Calculated properties

With B2GP-PLYP-D3(BJ)//ωB97X-D3(BJ), we obtain for the gas-phase dissociative ionization e⁻ + TaCpCl4 → TaCpCl3⁺ + Cl + 2 e⁻ (remark: not checked against measurements) a thermochemical onset at 0 K of 9.66 eV.

With ωB97M-V//ωB97X-D3(BJ), we obtain for the gas-phase dissociative electron attachment e⁻ + Si(nBu)Cl3 → SiCl3 + nBu⁻ (remark: not checked against measurements) a thermochemical onset at 0 K of 4.01 eV.